Calculated properties

1. A15 V3Co, biaxially strained by +2% in the (110) plane, cell otherwise fixed: DFT-r2SCAN mean distance to the nearest neighbour 2.399 Å, shortest distance from V to its first shell of neighbours 2.330 Å, longest distance from V to its first shell of neighbours 2.887 Å
2. B2 NiMn (Pm-3m), +1% biaxial strain in the (001) plane, other dimensions held: DFT-PBEsol mean distance to the nearest neighbour 2.502 Å, shortest distance from Ni to its first shell of neighbours 2.502 Å, longest distance from Ni to its first shell of neighbours 2.502 Å
3. Hg6 S1 Se1 Te4 (P3m1, No. 156), in the unit cell of Cd6SSeTe4: DFT-r2SCAN mean distance to the nearest neighbour 2.739 Å, mean distance from the Hg site to its 4 nearest neighbours 2.768 Å
4. Ag1 Au6 Pt1 (I4/mmm, No. 139), in the unit cell of MgPtAu6: DFT-r2SCAN mean distance to the nearest neighbour 2.870 Å, mean distance from the Ag site to its 12 nearest neighbours 2.870 Å